Task: estimate the DFT-r2SCAN result for In2SbTe (space group P4/mmm).
Answer: width of the hyperbolic range of photon energy 0.00 eV, chroma C* 2, lightness L* 83, redness a* -2, yellowness b* 0.00 and least plasma energy over polarisations 5.82 eV

Task: estimate the DFT-r2SCAN result for Chevrel phase InMo6Se8.
Answer: width of the hyperbolic range of photon energy 0.00 eV, chroma C* 2, lightness L* 70, redness a* 2, yellowness b* 0.00 and least plasma energy over polarisations 1.38 eV

Q: What does DFT-r2SCAN give for SrCuSn2 (space group Cmcm)?
A: The width of the hyperbolic range of photon energy is 0.00 eV, the chroma C* is 4, the lightness L* is 76, the redness a* is -1, the yellowness b* is 3 and the least plasma energy over polarisations is 2.45 eV.

Q: What does DFT-r2SCAN give for Mg2PdHg (space group Fm-3m)?
A: The width of the hyperbolic range of photon energy is 0.00 eV, the chroma C* is 5, the lightness L* is 92, the redness a* is -4, the yellowness b* is 3 and the least plasma energy over polarisations is 7.94 eV.

Task: estimate the DFT-r2SCAN result for MgHfRh2 (space group Fm-3m).
Answer: width of the hyperbolic range of photon energy 0.00 eV, chroma C* 21, lightness L* 69, redness a* 20, yellowness b* -4 and least plasma energy over polarisations 3.16 eV

Q: What does r2SCAN+rVV10 give for PtZnSn (space group R-3m)?
A: The width of the hyperbolic range of photon energy is 0.00 eV, the chroma C* is 23, the lightness L* is 84, the redness a* is 6, the yellowness b* is 22 and the least plasma energy over polarisations is 6.50 eV.

Q: What does DFT-r2SCAN give for PrPdSi3 (space group I4mm)?
A: The width of the hyperbolic range of photon energy is 0.00 eV, the chroma C* is 1, the lightness L* is 80, the redness a* is 1, the yellowness b* is 0.00 and the least plasma energy over polarisations is 3.07 eV.

Task: estimate the r2SCAN+rVV10 result for Pt2Al (space group Pnma).
Answer: width of the hyperbolic range of photon energy 0.00 eV, chroma C* 4, lightness L* 80, redness a* 0.00, yellowness b* 4 and least plasma energy over polarisations 3.33 eV